Calculated properties

compound & symmetry & theory & calculated bandgap energy [eV] \\
\hline
Ba2CaMgZn2Se6 & C2/m & DFT-r2SCAN & 2.33 \\